Calculated properties

Q: What does r²SCAN give for an Ir atom inserted into amorphous ZrSiO4 (charge state q = 0, arithmetic mean over cells) (remark: a learned potential made the glass)?
A: The Bader charge of Ir at the transition state of migration is 0.19 e, the total spin moment at the transition state (TS) of the hop is 1 Bohr magnetons, the first-neighbor distance of Ir at the saddle point for migration is 2.06 Å and the E_strain of the glass (transition state of migration) is 1.01 eV.